Calculated properties

MoTa3S7Se in R3m, neutral interstitial nitrogen atom, 36-atom simulation cell | r²SCAN+D3(BJ) | maximum change in position of a host atom: 0.692 Å
ordered Mg0.2Zn0.8O in Immm | r2SCAN meta-GGA | V/N: 9.6 Å^3/atom
AsSe2 in C2/m, ultrathin sheet, 1 ML | r²SCAN+D3(BJ) | electron band mass: 0.36 m₀
Bi2In8Au, film, in (100) orientation,, ~8 Å thick, indexed on the ordered crystal's axes | v2-sregTM | WF: 3.76 eV
VMo2TiS8 in P3m1 | r²SCAN+D3(BJ) | lattice parameter a: 3.206 Å | cell parameter along the c axis: 24.37 Å
Ga2Ag2Ca in P4/nmm, neutral interstitial nitrogen atom, 30-site supercell, all Δμ = 0 relative to the elemental phases | HSE06 hybrid DFT (remark: doubtful: it includes the strain energy of another functional's geometry) | energy of formation: 0.69 eV
Hf3Ca2O8 in C2/m, (110) surface plane, film thickness 10.9 Å | DFT-LDA | electron affinity (EA): 2.34 eV
ordered WS1.5Te0.5 in C2/m, ultrathin sheet, 2-layer | HSE12s | calculated smallest valence-to-conduction band gap at the same k-point: 1.902 eV
GaIr2Ca2Si in P4mm, yttrium dopant on a calcium site (8-fold site), 1 out of 8 | r²SCAN+SOC | density of states within about 0.4 eV of the Fermi energy: 0.421 states/eV per atom
Y8GaGe3Te4 in R-3m, Sn substituting for Ge, 1 in 6 | DFT (PBEsol) | substitutional energy: 0.58 eV
Heusler Co2FeGe in Fm-3m, copper dopant on an iron site, 1 out of 8 | r2SCAN meta-GGA | lattice parameter a: 5.683 Å | ⟨dNN⟩ (dopant site, 8-fold coordination): 2.518 Å | volumetric strain based on volume per atom: -1.076 %
BiTeO3I in P21/c, lead dopant on a bismuth site, 1 out of 4 | MACE-MPA-0 (machine-learned potential) (remark: doubtful: it includes the strain energy of another functional's geometry) | substitutional energy: 0.63 eV
ThSi2-type YSi2 in I41/amd, vanadium dopant on an yttrium site, 1 out of 10 | MACE-MPA-0 (machine-learned potential) | substitutional energy: 3.22 eV
Sr6Au9Ag3Al10Cd2 in P2, close pair | r²SCAN+SOC (remark: doubtful: it includes the strain energy of another functional's geometry) | E_int of the pair (< 0 for attraction): 0.050 eV
Co4ZnGa3 in R-3m | r2SCAN meta-GGA | ΔHf: -0.14 eV atom⁻¹
H6AsNO4 in I-42d | revM11 | calculated widest band gap in the vicinity of the Fermi level: 11.64 eV | calculated energy of the lowest unoccupied state relative to the highest occupied state: 11.64 eV
PdPt4Fe5 in P4/mmm | DFT (PBEsol) (remark: without LO-TO splitting) | ω_max(Γ): 268 cm⁻¹
AlNaFr2Cl6 in Fm-3m | DFT (PBEsol) | softest optical mode frequency at q = 0 (negative if unstable): 42.53 cm⁻¹
TiVC in R3m, (11-20) surface, 6.0 Å film | r2SCAN meta-GGA | WF: 3.18 eV
MgIr4 in I4/m, (110) surface, 12.9 Å film | HSE06 hybrid DFT | WF: 5.13 eV
SnMgN2 in I-42d, (110) surface plane, film thickness 3.4 Å | MS1 (remark: doubtful: it includes the strain energy of another functional's geometry) | E_surf: 1.51 J/m²
CuTi5Sb3 in P63/mcm | DFT (PBEsol) | density of states within about 0.4 eV of the Fermi energy: 0.738 states/eV per atom
TlHgCl in P4/nmm, (100) surface plane, film thickness 4.4 Å | HSE12 | calculated Eg: 3.49 eV
AuCsC2 in P4/mmm, (110) surface plane, film thickness 10.0 Å | DFT (PBEsol) | electron affinity (EA): 2.86 eV
AtBr3 in Cmc21 | PET-MAD-S 1.6+D3(BJ) (machine-learned potential) (remark: doubtful: it relaxed to a cell whose proportions differ from the given one's by over 8%) | V/N: 36.2 Å^3/atom
Ga4V2Ca in I4/mmm | DFT (PBEsol) | density of states within about 0.4 eV of the Fermi energy: 0.691 states/eV per atom
Al3GaIn2Sb6 in Pmm2, neutral aluminum vacancy (site 2 of 2), 48-site supercell, all Δμ = 0 relative to the elemental phases | DFT (PBEsol) (remark: doubtful) | energy of formation: 2.07 eV
GaV5B2 in I4/mcm, neutral interstitial hydrogen atom, 32-site supercell, all Δμ = 0 relative to the elemental phases | SCAN+rVV10 (remark: doubtful: it includes the strain energy of another functional's geometry) | energy of formation: -1.04 eV
ZnRu2V in Fm-3m, (110) surface plane, film thickness 4.2 Å | HSE06 hybrid DFT (remark: doubtful) | WF: 4.77 eV
Ga3AlP4 in P3m1, Pb substituting for Al (site 1 of 2), 1 in 6 | DFT-LDA (remark: doubtful) | total magnetization of the cell: 0.000 Bohr magnetons | largest atomic spin magnetic moment: 0.000 Bohr magnetons
SrHfP2 in R3m, (11-20) surface, 7.6 Å film | r2SCAN meta-GGA | electron affinity (EA): 3.04 eV
Al4In3As4Sb3 in Cm, neutral indium antisite on the antimony site (site 1 of 3), 42-atom simulation cell | r2SCAN meta-GGA (remark: doubtful: the moment doesn't fit the electron count, so bands are partly filled on this k-mesh) | calculated energy of the lowest unoccupied state relative to the highest occupied state: 0.000 eV